DFT results

hydroxylated α-cristobalite SiO₂(101) (4.9 OH/nm², single silanols), etch step (*O)3TiF + HF(g) → (*O)2TiF2···*OH (HF adding across the Ti-O back bond; Ti in place of the reacting Si atom), 1.63 nm² cell / transition-state theory on HSE06-D3(BJ)//r2SCAN+rVV10 with a CCSD(T) cluster correction (remark: r2SCAN+rVV10 missed its lab check on barriers) / log10 of the reaction rate per free site in s⁻¹ from the gas phase at 1 Torr and 25 °C: 2.1 / log10 of the reaction rate per free site in s⁻¹ from the gas phase at 1 Torr and 250 °C: 2.3 / log10 of the reaction rate per free site in s⁻¹ from the gas phase at 1 Torr and 600 °C: 2.4 / log10 k (k in s⁻¹, reaction from the adsorbed state, 25 °C): 6.6 / log10 k (k in s⁻¹, reaction from the adsorbed state, 250 °C): 9.3 / log10 k (k in s⁻¹, reaction from the adsorbed state, 600 °C): 10.8
α-AlF3(01-12) with one added AlF3 unit, ligand transfer F* + BCl3 → Cl* + BFCl2, which hands Cl to the added Al atom (originally bonded to 5 F; already with 2 Cl in place of as many F), 1.92 nm² cell / transition-state theory on ωB97M-V//r2SCAN+rVV10 (remark: r2SCAN+rVV10 missed its lab check on barriers; a higher saddle may lie on the way; the barrier may be largely the molecule's release from another site) / log10 of the reaction rate per free site (s⁻¹) from the gas at 1 Torr and 250 °C: -3.8 / log10 of the reaction rate per free site (s⁻¹) from the gas at 1 Torr and 350 °C: -3.0 / log10 of the surface reaction rate constant in s⁻¹ at 150 °C, from the adsorbed state: -5.1 / log10 of the surface reaction rate constant in s⁻¹ at 250 °C, from the adsorbed state: -1.6 / log10 of the surface reaction rate constant in s⁻¹ at 350 °C, from the adsorbed state: 0.8
Si₀.₅Ge₀.₅(100)-(2×1):H (one H per dimer atom), etch step (*GeH)(*Si)2Si(OH) + H2O(g) → (*Si)2Si(OH)2 + *GeH2 (H2O breaking the Si-Ge dimer bond), at the Si that starts bonded to O at 1.66, Si at 2.35, Si at 2.36 and Ge at 2.47 Å, whose 2.47 Å bond breaks, 1.22 nm² cell / transition-state theory on RPBE//r2SCAN+rVV10 (remark: r2SCAN+rVV10 missed its lab check on barriers; one random arrangement of the alloy) / log10 of the reaction rate per free site in s⁻¹ from the gas phase at 1 Torr and 25 °C: -19.3 / log10 of the reaction rate per free site in s⁻¹ from the gas phase at 1 Torr and 250 °C: -10.1 / log10 of the reaction rate per free site in s⁻¹ from the gas phase at 1 Torr and 600 °C: -5.1
otherwise hydrogen-terminated 4H-SiC(0001̄) surface with steps one bilayer high, reaction PH3(g) → PH2* + H* (dissociative adsorption) at two neighbouring atoms of a step's edge (bare Si and bare Si), 2.62 nm² cell / transition-state theory on ωB97M-V//r2SCAN+rVV10 (remark: r2SCAN+rVV10 missed its lab check on barriers; a barrierless path may exist; a spin crossing wasn't calculated; a structure isn't fully relaxed; its electronic state is in doubt) / log10 of the reaction rate per free site in s⁻¹ from the gas at 1 Torr and 1100 °C: 4.3 / log10 of the reaction rate per free site in s⁻¹ from the gas at 1 Torr and 1350 °C: 4.1 / log10 of the reaction rate per free site in s⁻¹ from the gas at 1 Torr and 1600 °C: 4.0
Si(100)-2×1 with the dangling bond of every dimer atom saturated by one I, etch step (*Si)2(*SiI)SiI + I2(g) → (*Si)(*SiI)SiI2 + *SiI (I2 breaking the Si-Si back bond), 1.18 nm² cell / transition-state theory on rev-vdW-DF2//r2SCAN+rVV10 (remark: r2SCAN+rVV10 missed its lab check on barriers; a higher saddle may lie on the way; a lower path may exist; includes the strain of a crowded layer) / log10 of the reaction rate per free site in s⁻¹ from the gas phase at 1 Torr and 25 °C: -36.0 / log10 of the reaction rate per free site in s⁻¹ from the gas phase at 1 Torr and 250 °C: -20.0 / log10 of the reaction rate per free site in s⁻¹ from the gas phase at 1 Torr and 600 °C: -11.4 / log10 k (k in s⁻¹, reaction from the adsorbed state, 25 °C): -30.5 / log10 k (k in s⁻¹, reaction from the adsorbed state, 250 °C): -12.4 / log10 k (k in s⁻¹, reaction from the adsorbed state, 600 °C): -2.8
beta-Si₃N₄ (0001) surface bearing 6.0 NH₂ and 6.0 NH per nm², etch step (*N)2(*NH)Si(NH2) + HF(g) → (*N)2SiF(NH2)···*NH2 (HF adding across the Si-N back bond (to *NH), with a neighbouring group of the surface as the proton's relay), 1.50 nm² cell / transition-state theory on r2SCAN+rVV10 (remark: this method missed its lab check on barriers) / log10 of the reaction rate per free site (s⁻¹) from the gas at 1 Torr and 250 °C: -3.5 / log10 of the reaction rate per free site (s⁻¹) from the gas at 1 Torr and 600 °C: -1.2 / log10 of the surface reaction rate constant in s⁻¹ at 25 °C, from the adsorbed state: -10.4 / log10 of the surface reaction rate constant in s⁻¹ at 250 °C, from the adsorbed state: -0.7 / log10 of the surface reaction rate constant in s⁻¹ at 600 °C, from the adsorbed state: 4.5
bare silicon (001) wafer surface, 2×1 reconstructed, reaction GeH4(g) → GeH3* + H* (dissociative adsorption; GeH3 goes to the Ga atom and H to the Si atom) at the two atoms of one dimer (bare Si and bare Ga), 2.36 nm² cell / transition-state theory on HSE06-D3(BJ)//r2SCAN+rVV10 (remark: r2SCAN+rVV10 missed its lab check on barriers) / log10 of the reaction rate per free site in s⁻¹ from the gas at 1 Torr and 400 °C: 2.8 / log10 of the reaction rate per free site in s⁻¹ from the gas at 1 Torr and 600 °C: 3.2 / log10 of the reaction rate per free site in s⁻¹ from the gas at 1 Torr and 800 °C: 3.4 / log10 of the reaction rate per free site in s⁻¹ from the gas at 1 Torr and 1000 °C: 3.6 / log10 of the surface reaction rate constant in s⁻¹, starting from the adsorbed state, at 400 °C: 8.7 / log10 of the surface reaction rate constant in s⁻¹, starting from the adsorbed state, at 600 °C: 9.7
Ge(100)-2×1 with the dangling bond of every dimer atom saturated by one Br, etch step (*Ge)2(*GeBr)GeBr + HBr(g) → (*Ge)2GeBr2 + *GeHBr (HBr breaking the Ge-Ge dimer bond), 1.28 nm² cell / transition-state theory on r2SCAN+rVV10 (remark: this method missed its lab check on barriers) / log10 of the reaction rate per free site in s⁻¹ from the gas phase at 1 Torr and 25 °C: -23.6 / log10 of the reaction rate per free site in s⁻¹ from the gas phase at 1 Torr and 250 °C: -12.3 / log10 of the reaction rate per free site in s⁻¹ from the gas phase at 1 Torr and 600 °C: -6.0 / log10 k (k in s⁻¹, reaction from the adsorbed state, 25 °C): -18.0 / log10 k (k in s⁻¹, reaction from the adsorbed state, 250 °C): -5.5